Q: What does DFT (PBEsol) give for the (100) facet of O3TiTl2 (Pnma) (6.3 Å thick film)?
A: The CBM depth below vacuum is 2.52 eV.

Task: estimate the HISS result for the (110) facet of Al5Ni3Pt2 (P4/mmm) (8.3 Å thick film).
Answer: calculated E_gap 0.00 eV

Task: estimate the mBEEF result for Ag substituting for Ta in TaB (Cmcm) (1 in 14) (remark: doubtful: it includes the strain energy of another functional's geometry).
Answer: energy of substitution 4.26 eV

Q: What does MS1 give for a 2D sheet of zirconium nitride chloride?
A: The calculated largest gap near E_F is 2.211 eV and the calculated energy gap between occupied and unoccupied states is 2.211 eV.

Q: What does DFT (LDA) give for a thin (111)-oriented layer of Al3Dy (thickness of about 7 Å, with substitution of the outermost Dy by La) (remark: doubtful)?
A: The net magnetic moment μ is 0.41 μB per atom.

Q: What does DFT (PBEsol) give for La7LuO28Si8 (P1)?
A: The polycrystalline shear modulus in the Voigt-Reuss-Hill approximation is 31.26 GPa, the Hill Young's modulus E_H is 86.11 GPa, the max. Γ phonon freq. (computed cell) is 980.0 1/cm, the mixing energy relative to Lu2Si2O7 and La2Si2O7 in the P43212 structure is 8.274 meV per atom, the Poisson's ratio from the Hill-averaged bulk and shear moduli is 0.377 and the polycrystalline longitudinal sound velocity is 5.568 km s⁻¹.

Task: estimate the DFT (PBEsol) result for the (11-20) facet of ordered ScP0.5As0.5 (R-3m) (3.8 Å thick film).
Answer: surface energy 1.37 J m-2

Task: estimate the BLYP result for a neutral Zn vacancy in BeZnSe2 (P-4m2) (32-atom cell, from the pure elements) (remark: doubtful: it includes the strain energy of another functional's geometry).
Answer: energy of formation 2.70 eV

Q: What does WC give for substitutional phosphorus on the selenium site (site 2 of 2) in Pb3S2Se (Cm) (1 out of 6)?
A: The calculated largest gap near E_F is 0.216 eV and the calculated energy gap between occupied and unoccupied states is 0.000 eV.

Task: estimate the PET-MAD-S 1.6 (machine-learned potential) result for the (110) facet of AgInSn (F-43m) (7.0 Å thick film).
Answer: surface energy 0.61 J m-2

Q: What does vdW-DF2 give for a 2D sheet of Pt3S5Se (remark: doubtful)?
A: The CBM depth below vacuum is 4.72 eV.

Q: What does mBEEF give for a sheet of Sb6S4Te5 (Cm) (1 layer) (remark: doubtful)?
A: The CBM depth below vacuum is 4.53 eV.